Q: What does rev-vdW-DF2//r2SCAN+rVV10 give for the reaction O-H* + InMe3 → O-InMe2* + CH4 (first ligand exchange) on hydroxylated MgO(111), with 13.1 bridging OH per nm² (0.91 nm² cell) (remark: not checked against measurements)?
A: The adsorption energy E_ads of the reactant (negative = exothermic) is -0.95 eV, the E(separated products) − E(separated reactants) is -1.28 eV, the energy of reaction with all products still adsorbed, relative to the isolated reactants is -1.43 eV and the ΔE for desorption of the volatile product is 0.15 eV.